DFT results

wurtzite MgTe, +1% biaxial strain parallel to (0001)
functional: GW (G0W0@PBE)
computed electronic band gap: 3.5 eV
experiment: unstrained MgTe (β, wurtzite, P63mc): band gap 3.49 eV (direct)